[CCSD(T)//ωB97X-D3(BJ)] gaseous RuF3(NH2), name: amidotrifluororuthenium (remark: not checked against measurements; a ground state's spin is unsure): ionisation energy (vertical) = 10.41 eV, adiabatic ionization energy = 9.63 eV, E(neutral) − E(anion) with both at the neutral equilibrium geometry = 3.40 eV, EA (adiabatic) = 3.56 eV
[HSE06] cubic yttrium oxide, V_{O}-V_{O}, charge +1, spin 1/2, about C2 symmetry, nucleus: Y with 5 O at 2.18 to 2.30 Å, 3.62 Å from the atom with the most spin, mean of 2 alike (remark: hardly checked against measurements for such a metal; the orbital term is left out, and may be large; the isotropic part lacks core polarization): yttrium-89 principal hyperfine coupling closest to zero = -22.1 MHz, intermediate-magnitude principal value of the ⁸⁹Y hyperfine tensor = -22.6 MHz, ⁸⁹Y hyperfine A-tensor eigenvalue of largest magnitude = -36.1 MHz
[CCSD(T)//ωB97X-D3(BJ)] gaseous AuMe(N2), name: (dinitrogen)(methyl)gold (remark: not checked against measurements): ionisation energy (vertical) = 9.42 eV, adiabatic ionization energy = 9.27 eV, EA (adiabatic) = -0.06 eV, vertical electron detachment energy of the anion = 0.51 eV
[harmonic transition-state theory on rev-vdW-DF2] formation of adsorbed atomic Zn and adsorbed N(CH3)2 from Zn(N(CH3)2)* on Mo(110) (remark: this method missed its lab check on barriers; the saddle has no imaginary mode on a rigid slab; the barrier may be too low, as DFT didn't follow the whole path): log10(kf/s⁻¹) at 200 °C = 12.9, log10(kf/s⁻¹) at 300 °C = 13.0, log10(kf/s⁻¹) at 400 °C = 13.0, log10 of the backward rate constant in site⁻¹ s⁻¹ at 300 °C and unit coverages = 7.8
[PBEsol ΔSCF on HSE06+D3(BJ) geometries] a-HfO2/ML-WSe2, O atom (bonded to 2 Hf at 1.93 to 1.99 Å with an angle of 109°; 0.0 Å from the defect's centre; 1.5 Å into the amorphous HfO2 from the interface) at an O dangling bond (backed by two Hf) (charge -1; 1.5 Å into the amorphous HfO2 from the interface) in a stack (remark: atoms' shifts narrowly missed their lab check; one small model of the interface): O 1s binding energy shift relative to the average inside the defect-free amorphous HfO2 = -1.12 eV, O 1s core-level shift in the initial-state approximation, relative to the average for atoms inside the amorphous HfO2 in the absence of the defect = -1.08 eV, final-state contribution to the O 1s core-level shift relative to the mean line inside defect-free amorphous HfO2 = -0.04 eV
[optB88-vdW//rev-vdW-DF2] Ti(N(CH3)2)3Cp adsorbed on Si-terminated C54-TiSi2(111) (remark: the same calculation in rev-vdW-DF2 missed its lab check): ΔEf (reference: Ti(N(CH3)2)3Cp gas) = -1.38 eV, E_f (vs. Ti(s), CH4(g), NH3(g), H2(g)) = 7.67 eV
[LAK ΔSCF on r2SCAN geometries] amorphous InGaZnO4 of low density (4.75 g/cm³), O atom (of a hydroxyl; neighbours Ga at 1.94 Å (which has 4 O), Zn at 2.07 Å (4 O), Zn at 2.44 Å (5 O); H at 0.990 Å; 0.99 Å from the defect) at interstitial H (charge -1; as a hydroxyl; nearest metals Ga at 2.4 Å, Ga at 2.5 Å, Zn at 2.5 Å, Zn at 3.2 Å and In at 3.4 Å) (remark: a learned potential made the glass; metals trap two of the electrons, and in HSE06 such forms are almost never as stable as charge +1; includes a lasting rearrangement of the glass; without the cell's charged background, about 0.2 eV higher per unit of positive charge): O 1s core-level binding energy shift relative to the O average in the defect-free film = 1.64 eV
[HSE06] hafnon (hafnium silicate), point defect B_{O} (remark: a charge may not be stable): zero-phonon transition energy for hole capture by the q = +2 defect = 3.75 eV, reorganization energy for hole capture by the q = +2 defect = 2.02 eV, mean phonon energy ħω for hole capture at q = +2 = 79 meV, lower bound on the electron–phonon coupling strength (Huang–Rhys S) for hole capture at defect charge +2 = 25.4, classical energy barrier for hole capture by multiphonon emission at charge +2 = 0.37 eV, luminescence band maximum for radiative capture of a hole by the defect with charge +2 = 1.73 eV
[PBEsol] bixbyite indium oxide (#206), V_{In}-Ca_{In}, most stable configuration on the diffusion path (remark: the pair may not be bound; a rival form or path lies close; not checked against measurements): ΔV_rel (q = -4, EF = EV) = 15.1 Å^3, relaxation volume ΔV_rel of the -4 charge state, Fermi energy at the conduction band edge = -6.1 Å^3
[r2SCAN+rVV10] amorphous SiO2 after drying, with exposed, strained Si and a free OH coverage of 1.4 per nm², reaction SiMe3(NMe2) → SiMe3* + NMe2* (opening one of the surface's Si-O bonds; SiMe3(NMe2) = (dimethylamino)trimethylsilane), simulation cell cross-section 1.45 nm² (remark: this method missed its lab check on barriers; a lower path may exist; an unconfirmed saddle; one patch of a glass that a learned potential made; the slab has a lower form): activation barrier from the adsorbed state = 0.89 eV, apparent barrier (transition state vs. separated reactants) = -0.97 eV
[rev-vdW-DF2 with HSE06 band edges] α-SnO (P4/nmm), B on O's site, with the pure elements as reservoirs (remark: an unsure finite-size correction; not checked against measurements): defect formation energy at mid-gap = 6.37 eV, q minimizing the formation energy E_f(q) at EF = Eg/2 above the VBM = 2 e
[r2SCAN+rVV10//rev-vdW-DF2] CHNC(CH3)NC adsorbate on the Co/Si-terminated CoSi(100) facet (remark: the same calculation in rev-vdW-DF2 missed its lab check; the slab's lower magnetic state isn't used): reaction energy to form it from the gases CH4, NH3 and H2 = 6.29 eV